Simulation summary

LaCu2GaGe (I4mm) by PET-OMAD-S (machine-learned potential) → volume per atom 17.7 Å3/atom